DFT results

monoclinic zirconia (P2_1/c, #14), pair made of the oxygen self-interstitial and a chlorine atom occupying an oxygen lattice site (O_i–Cl_O), charge +1, at a 3-fold site of O, C1 symmetry
functional: PBEsol at r²SCAN's lattice
oxygen–oxygen bond distance in the defect centre: 1.477 Å

bare hexagonal La2O3(0001), surface O atom (bonded to O and 3 La; 1.5 Å below the adsorbate-free surface's top heavy atom) beside reacted XeF2 (split into Xe (on La) and 2 × F (on La)), coverage 0.83 per nm²
functional: r²SCAN+rVV10
remark: other products may be lower
length of the O–O bond: 1.46 Å
minimum O–La bond length: 2.41 Å
maximum bond distance r_max(O–La): 2.56 Å